Simulation summary

cubic Laves phase NaAu2, 5 GPa
functional: LDA (VWN)
remark: doubtful
density of states within about 0.2 eV of the Fermi energy: 0.219 states/eV per atom

PtAg3 in Pm-3m, +2.25% biaxial strain in the (001) plane, other dimensions held
functional: DFT (PBEsol)
density of states within about 0.2 eV of the Fermi energy: 0.332 states/eV per atom
Fermi velocity averaged over the Fermi surface: 8.559 10⁵ m/s
energy difference ΔE with respect to the unstrained lattice: 14.95 meV/atom
mean biaxial stress (tension positive): 6.292 GPa

ZrSi2 in Cmcm, +1% biaxial strain in the (001) plane, other dimensions held
functional: DFT (PBEsol)
density of states within about 0.2 eV of the Fermi energy: 0.237 states/eV per atom
energy difference ΔE with respect to the unstrained lattice: 3.071 meV/atom
mean biaxial stress (tension positive): 2.910 GPa

Cd2Ge2P3Cl3 in C2/m
functional: PBE+D3(BJ)
density of states within about 0.2 eV of the Fermi energy: 0.288 states/eV per atom